Calculated properties

Task: estimate the hybrid DFT (HSE06) result for neutral V_Zn (next to 4 Se) in CdSSe₄Zn₄ in I4̄m2 (supercell size: 30 atoms, reference: pure elements) (remark: doubtful: it includes the strain energy of another functional's geometry).
Answer: defect formation enthalpy ΔH_f 4.5 eV

Task: estimate the DFT (LDA) result for neutral V_Au (site 2 of 4) in Au₅Ba₂Ge₃ in P4̄m2 (supercell size: 30 atoms, reference: pure elements) (remark: doubtful: it includes the strain energy of another functional's geometry).
Answer: defect formation enthalpy ΔH_f 1.1 eV